Calculated properties

formula	method	remark	result
N adatom on a freestanding 1T-phase ZrSe₂ monolayer	HSE06 hybrid DFT	the same atoms are lower as another defect; not checked against measurements	uncharged-defect formation energy (μ from N₂ gas) 3.26 eV
V_Sn center (V = vanadium) in free-standing monolayer SnS₂ (1T polytype)	r2SCAN+rVV10	a lower bound, as the guest's own compounds aren't counted; not checked against measurements	formation energy at q = 0 under tin-rich conditions with body-centered cubic vanadium as the V source -0.75 eV; formation energy at q = 0 under sulfur-rich conditions with body-centered cubic vanadium as the V source -2.13 eV
interstitial Co inside the layer in free-standing monolayer InSe	r2SCAN+rVV10	not checked against measurements	neutral defect formation energy (hcp cobalt reference) 1.85 eV
substitutional Mo at the W site in a freestanding 2H-WSe₂ monolayer under a tensile biaxial strain of 4%	rev-vdW-DF2	a lower bound, as the guest's own compounds aren't counted; not checked against measurements	formation energy at q = 0 under tungsten-rich conditions with body-centered cubic molybdenum as the Mo source -0.40 eV; formation energy at q = 0 under selenium-rich conditions with body-centered cubic molybdenum as the Mo source -1.75 eV
OH on S's site in free-standing monolayer SnS (puckered)	rev-vdW-DF2	not checked against measurements	formation energy when neutral (from O2 gas, H2 gas and α-S) -0.76 eV
substitutional defect Zn_Hf in an unsupported 1T-HfS₂ sheet one monolayer thick	rev-vdW-DF2	a lower bound, as the guest's own compounds aren't counted; not checked against measurements	Hf-rich formation energy for charge state q = 0, with zinc supplied from its hcp metal 5.28 eV; S-rich formation energy for charge state q = 0, with zinc supplied from its hcp metal 0.57 eV
an adatom of Ni on free-standing monolayer WS2 (2H) under 4% biaxial tension	r2SCAN+rVV10	not checked against measurements	formation energy of the neutral defect relative to bulk fcc Ni 1.71 eV
intralayer interstitial H in free-standing monolayer HfSe₂ (1T phase)	r2SCAN+rVV10	depends on the cell's size; the same atoms are lower as another defect; not checked against measurements	uncharged-defect formation energy (μ from H₂ gas) 1.45 eV
paired Nb_Mo and P_S substitutionals at adjacent sites in free-standing monolayer 2H-MoS₂	rev-vdW-DF2	a lower bound, as the guest's own compounds aren't counted; not checked against measurements	formation energy when neutral (Mo-rich, with Nb from bcc Nb and P from black P) 0.43 eV; formation energy when neutral (S-rich, with Nb from bcc Nb and P from black P) -0.91 eV
O on Te's site beside O on Te's site in the same plane in free-standing monolayer 2H-MoTe₂	r2SCAN+rVV10	a lower bound, as the guest's own compounds aren't counted; not checked against measurements	E_f (q = 0, Mo-rich, μ_O from O₂ gas) -4.21 eV; E_f (q = 0, Te-rich, μ_O from O₂ gas) -3.55 eV
Hf-for-N substitution in a suspended h-BN monolayer	rev-vdW-DF2	the same atoms are lower as another defect; depends on the cell's size; not checked against measurements	formation energy when neutral (from hcp Hf and N2 gas) 10.26 eV
Pt adatom on a freestanding 1T-phase SnSe₂ monolayer	r2SCAN+rVV10	the adatom has sunk in, nearly as a split interstitial; not checked against measurements	formation energy of the neutral defect relative to bulk fcc Pt 0.69 eV
Se-site W in free-standing 2H-MoSe₂ single layer	HSE06 hybrid DFT	not checked against measurements	neutral defect formation energy, μ_W from bcc W, μ_Se from solid Se 6.15 eV
substitutional Pb on the Ga site in freestanding GaS monolayer	rev-vdW-DF2	not checked against measurements	formation energy when neutral, from fcc Pb and solid Ga 2.11 eV
an adatom of Sb on free-standing monolayer 1T-ZrS2	r2SCAN+rVV10	not checked against measurements	E_f(q = 0), referenced to bulk Sb 1.95 eV
substitutional defect Sb_S in an unsupported 1T-PtS₂ sheet one monolayer thick	rev-vdW-DF2	a lower bound, as the guest's own compounds aren't counted; not checked against measurements	Pt-rich formation energy for charge state q = 0, with antimony supplied from solid Sb 0.74 eV; S-rich formation energy for charge state q = 0, with antimony supplied from solid Sb 1.24 eV